Simulation summary

compound, symmetry, theory, remark, excess enthalpy over a mechanical mixture of P4/nmm SrRuP and P4/nmm CaRuP [meV/atom]
Ru2CaSrP2, "Imma, orthorhombic", GGA-PBEsol, doubtful: the cell and its end members may not have kept one structure, 6.499